First-principles data

(11-20)-oriented trigonal ordered Ga<sub>0.5</sub>Al<sub>0.5</sub>P surface [No. 156], 3.8 Å thick; r2SCAN; conduction band minimum below the vacuum level 3.72 eV
3R-WS<sub>2</sub> [No. 160], 2D sheet, 1 monolayer; LDA; conduction band minimum below the vacuum level 3.95 eV
(10-10)-oriented wurtzite GeC surface [No. 186], H-terminated 5.6 Å slab; PBEsol; conduction band minimum below the vacuum level 1.66 eV
NaCl, film, in (001) orientation,, ≈14 Å thick, Na → K substitution at the outermost Na sites; r2SCAN; conduction band minimum below the vacuum level 0.37 eV
In2SeS [R3m], sheet, 2 layers; LDA (remark: doubtful); conduction band minimum below the vacuum level 4.93 eV
NaAuTe [P63/mmc], (11-20) surface, 7.1 Å film; PBE+D4; conduction band minimum below the vacuum level 3.60 eV
Bi3SbTe6 [Pm], sheet, 2 layers; r2SCAN+rVV10 (remark: doubtful); conduction band minimum below the vacuum level 4.38 eV
Al2TeSe, sheet; LAK (remark: doubtful); conduction band minimum below the vacuum level 3.28 eV
HfSiC2 [R3m], (11-20) surface, 9.9 Å film; PBEsol; conduction band minimum below the vacuum level 3.01 eV
C2Si [P3m1], (11-20) surface, 4.4 Å film; r2SCAN; conduction band minimum below the vacuum level 4.93 eV
monoclinic MoW<sub>2</sub>S<sub>3</sub>Se<sub>3</sub> [No. 8], 2D sheet, 2L; optB86b-vdW (remark: doubtful); conduction band minimum below the vacuum level 3.81 eV
(0 1 0)-oriented brookite TiO<sub>2</sub> surface [No. 61], 4.6 Å thick; HSE06; conduction band minimum below the vacuum level 4.26 eV [experiment: TiO2 (phase not stated): electron affinity 4.2 eV (approximate, solar cell photoanode)]